Computed values

PBE+D3(BJ) run on ordered MoS1.5Te0.5 (No. 187), (0001)-plane biaxial strain: -1% finished: strain energy per atom = 2.722 meV atom⁻¹, average of the two in-plane principal stresses (tension taken as positive) = -2.139 GPa
r2SCAN run on Ge2SeTe (Cm), +2.4% shear strain between [100] and [010] (remark: doubtful: a label or description may not fit the structure that was computed) finished: strain energy per atom = 0.752 meV atom⁻¹, shearing stress = 0.337 GPa